r2SCAN+rVV10 predicts that cesium scandium uranium telluride (Cs2Sc2UTe6) (C2/m) has a mean Bader basin volume V_Bader of Cs of 40.0 Å³, a mean Bader basin volume V_Bader of Sc of 12.0 Å³, a mean Bader basin volume V_Bader of U of 22.6 Å³ and a mean Bader basin volume V_Bader of Te of 47.3 Å³. r2SCAN gives europium nickel arsenide (EuNi5As3) (Cmcm) a mean Bader basin volume V_Bader of Eu of 19.0 Å³, a mean Bader basin volume V_Bader of Ni of 12.0 Å³ and a mean Bader basin volume V_Bader of As of 17.6 Å³. r2SCAN gives the Mo-Pd compound MoPd3 (Pmmn) a mean Bader basin volume V_Bader of Mo of 13.5 Å³ and a mean Bader basin volume V_Bader of Pd of 15.3 Å³. r2SCAN gives the Rh-Zn compound RhZn3 (P63/mmc) a mean Bader basin volume V_Bader of Rh of 17.4 Å³ and a mean Bader basin volume V_Bader of Zn of 12.1 Å³. r2SCAN+U predicts that cesium silver plutonium bromide (Cs3Ag2PuBr9) (P-3m1) has a mean Bader basin volume V_Bader of Cs of 41.0 Å³, a mean Bader basin volume V_Bader of Ag of 19.0 Å³, a mean Bader basin volume V_Bader of Pu of 20.3 Å³ and a mean Bader basin volume V_Bader of Br of 38.8 Å³. r2SCAN predicts that the Ba-Cu compound Ba4Cu (Pm-3m) has a mean Bader basin volume V_Bader of Ba of 57.8 Å³ and a mean Bader basin volume V_Bader of Cu of 46.7 Å³. r2SCAN+U+rVV10 gives cesium silver manganese chloride (CsAg2MnCl6) (P-1) a mean Bader basin volume V_Bader of Cs of 38.4 Å³, a mean Bader basin volume V_Bader of Ag of 17.8 Å³, a mean Bader basin volume V_Bader of Mn of 11.1 Å³ and a mean Bader basin volume V_Bader of Cl of 29.6 Å³. r2SCAN gives rubidium gold chloride (Rb8Au5Cl) (I-4) a mean Bader basin volume V_Bader of Rb of 30.5 Å³, a mean Bader basin volume V_Bader of Au of 51.7 Å³ and a mean Bader basin volume V_Bader of Cl of 41.3 Å³. r2SCAN gives the Pd-Cu compound Pd5Cu2 (C2/c) a mean Bader basin volume V_Bader of Pd of 15.2 Å³ and a mean Bader basin volume V_Bader of Cu of 11.2 Å³. r2SCAN predicts that the La-Au-In compound LaAu4In2 (I4/mmm) has a mean Bader basin volume V_Bader of La of 21.2 Å³, a mean Bader basin volume V_Bader of Au of 23.0 Å³ and a mean Bader basin volume V_Bader of In of 17.5 Å³. r2SCAN+rVV10 gives cesium lithium thorium bromide (CsLiThBr6) (P-31c) a mean Bader basin volume V_Bader of Cs of 39.7 Å³, a mean Bader basin volume V_Bader of Li of 4.0 Å³, a mean Bader basin volume V_Bader of Th of 21.3 Å³ and a mean Bader basin volume V_Bader of Br of 42.3 Å³. r2SCAN gives the Sr-La-Au compound SrLaAu4 (Immm) a mean Bader basin volume V_Bader of Sr of 18.7 Å³, a mean Bader basin volume V_Bader of La of 22.0 Å³ and a mean Bader basin volume V_Bader of Au of 27.2 Å³.